Simulation summary

r2SCAN+rVV10 gives polar orthorhombic (Pca21) Hf0.5Zr0.5O2 with Mg on 6.25% of the cation sites and Nb on 12.5% of the cation sites (stress-free, one quasi-random Hf13Zr13Nb4Mg2O64 cell) a mean Bader net atomic charge on niobium of 2.87 e, a mean Bader net atomic charge on hafnium of 2.73 e, a mean Bader net atomic charge on zirconium of 2.69 e, a mean Bader net atomic charge on magnesium of 1.78 e and a mean Bader net atomic charge on oxygen of -1.34 e.